Simulation summary

* amorphous In-Ga-Zn-O (In:Ga:Zn = 5:1:6), O atom (of those within 4 Å) whose 1s level changes most at an O vacancy (charge 0): LAK with a full core hole on r2SCAN geometries (remark: such values missed their lab check; a learned potential made the glass; some sites may ionize in a larger cell; some sites include a lasting rearrangement of the glass) E$_{centroid}$ (O K-edge XAS, 528–548 eV, 1 eV broadening, calibrated to expt. ZnO peak, avg. of the 3 sites bonded to 2 In + 1 Ga + 1 Zn) 538.35 eV, centroid of the O K-edge X-ray absorption spectrum from 528 to 548 eV, broadened by 1 eV, aligned to the experimental peak of ZnO and averaged over the 5 O sites coordinated by 1 In and 3 Zn 538.37 eV, avg. O K-edge XAS ΔE$_{onset}$ (26 sites, ref. same atom without defect) -0.17 eV, chemical shift of the O K absorption edge onset relative to the same atom with no defect (bottom of the range over 26 sites) -0.50 eV, O K-edge absorption onset shift relative to the same atom without the defect, maximum over 26 sites 0.59 eV, 1σ scatter of the energy shift of the O K-edge XAS onset over 26 sites 0.30 eV
* amorphous In-Ga-Zn-O (In:Ga:Zn = 10:1:1), random O atom, in the absence of defects: r2SCAN with half a core hole (remark: such values missed their lab check; a learned potential made the glass) max E$_{centroid}$ across 56 sites for O K-edge XAS (528–548 eV, 1 eV broadening, calibrated on the measured ZnO peak) 539.04 eV, 1σ of the O K-edge XANES centroid (N = 56 sites) 0.29 eV, centroid of the O K-edge X-ray absorption spectrum from 528 to 548 eV, broadened by 1 eV, aligned to the experimental peak of ZnO and averaged over the 5 O sites coordinated by 2 In and 1 Ga 538.52 eV, centroid of the O K-edge X-ray absorption spectrum from 528 to 548 eV, broadened by 1 eV, aligned to the experimental peak of ZnO and averaged over the 3 O sites coordinated by 2 In and 1 Zn 538.63 eV, O K-edge NEXAFS centroid position (528 to 548 eV, broadened by 1 eV, energy axis calibrated on the experimental ZnO peak, mean of the 14 absorbing sites with a first coordination shell of 3 In) 538.36 eV, centroid of the O K-edge X-ray absorption spectrum from 528 to 548 eV, broadened by 1 eV, aligned to the experimental peak of ZnO and averaged over the 7 O sites coordinated by 3 In and 1 Ga 538.67 eV
* amorphous In-Ga-Zn-O (In:Ga:Zn = 1:4:1), O atom (of those within 4 Å) whose 1s level changes most at an O vacancy (charge +2): r2SCAN with a full core hole (remark: such values missed their lab check; a learned potential made the glass; most sites include a lasting rearrangement of the glass) max E$_{centroid}$ across 34 sites for O K-edge XAS (528–548 eV, 1 eV broadening, calibrated on the measured ZnO peak) 539.22 eV, 1σ of the O K-edge XANES centroid (N = 34 sites) 0.30 eV, centroid of the O K-edge X-ray absorption spectrum from 528 to 548 eV, broadened by 1 eV, aligned to the experimental peak of ZnO and averaged over the 4 O sites coordinated by 2 Ga and 1 Zn 538.74 eV, O K-edge NEXAFS centroid position (528 to 548 eV, broadened by 1 eV, energy axis calibrated on the experimental ZnO peak, mean of the 11 absorbing sites with a first coordination shell of 3 Ga) 538.78 eV, centroid of the O K-edge X-ray absorption spectrum from 528 to 548 eV, broadened by 1 eV, aligned to the experimental peak of ZnO and averaged over the 3 O sites coordinated by 1 Ga and 2 Zn 538.68 eV, centroid of the O K-edge X-ray absorption spectrum from 528 to 548 eV, broadened by 1 eV, aligned to the experimental peak of ZnO and averaged over the 3 O sites coordinated by 2 In and 2 Ga 538.51 eV
* amorphous InGaZnO$_4$ quenched at 3 K/ps, O atom (of those within 4 Å) whose 1s level changes most at an O vacancy (charge 0): LAK with a full core hole on r2SCAN geometries (remark: such values missed their lab check; a learned potential made the glass; some sites may ionize in a larger cell; some sites include a lasting rearrangement of the glass) centroid of the O K-edge X-ray absorption spectrum from 528 to 548 eV, broadened by 1 eV, aligned to the experimental peak of ZnO and averaged over the 5 O sites coordinated by 1 In and 2 Ga 538.81 eV, E$_{centroid}$ (O K-edge XAS, 528–548 eV, 1 eV broadening, calibrated to expt. ZnO peak, avg. of the 6 sites bonded to 1 In + 1 Ga + 1 Zn) 538.59 eV, avg. O K-edge XAS ΔE$_{onset}$ (31 sites, ref. same atom without defect) -0.37 eV, chemical shift of the O K absorption edge onset relative to the same atom with no defect (bottom of the range over 31 sites) -1.11 eV, O K-edge absorption onset shift relative to the same atom without the defect, maximum over 31 sites 0.23 eV, 1σ scatter of the energy shift of the O K-edge XAS onset over 31 sites 0.30 eV